r2SCAN+rVV10 predicts that a surface Ta atom (bonded to H and 10 Ta; level with the adsorbate-free surface's top heavy atom; one of 2 alike) beside the adsorbed product of the step SiH4 → SiH3* + H* on adsorbate-free Ta(110) (adsorption density 0.81 nm⁻²) (remark: the product may have lower forms) has a d(Ta–H) of 1.98 angstrom, a smallest bonded Ta–Ta distance of 2.76 angstrom and a longest Ta-Ta bond distance of 3.32 angstrom.
hybrid DFT (HSE06) gives a substitutional Mn impurity at the Ga site complexed with a Ga vacancy (Mn_Ga–V_Ga) in gallium nitride GaN (charge +1, spin 2, about C1 symmetry, nucleus: Ga with 4 N at 1.93 to 1.94 Å, 4.53 Å from the atom with the most spin) (remark: a state with opposed spins is lower; the ground state is unsure; the isotropic part lacks core polarization) a smallest-magnitude principal value of the ⁶⁹Ga hyperfine tensor of -25.1 MHz, a ⁶⁹Ga principal hyperfine coupling constant (second largest in magnitude) of -25.6 MHz and a largest-magnitude principal value of the ⁶⁹Ga hyperfine tensor of -26.2 MHz.